Calculated properties

formula, space group, method, ΔEf [eV/atom]
Sr3Y2Ge3O12, Ia-3d, r2SCAN meta-GGA, -2.90
La₂RbSe₃, "P6₃/mmc, No. 194", r2SCAN meta-GGA, -2.13